hexagonal GaInMo4C2 (P-6m2, hexagonal) by r2SCAN meta-GGA -> ρλ along the worst axis 61.5 ×10⁻¹⁶ Ω m²
tetragonal SnGa5Ti4 (P4/m, tetragonal) by r2SCAN meta-GGA -> ρλ along the worst axis 29.7 ×10⁻¹⁶ Ω m²